DFT results

K2AgCuTe2 (P-6m2) by mBEEF → electron effective mass 0.11 electron masses
LiCa2AgCl6 (R3), at 2 GPa by vdW-DF → electron effective mass 0.57 electron masses
InAl4P4Sb (R3m), (0001) in-plane biaxial strain of +3%, no out-of-plane cell relaxation by r²SCAN-L (remark: doubtful) → electron effective mass 0.19 electron masses
Pb3BeSSe3 (Cm) by SG4 → electron effective mass 0.41 electron masses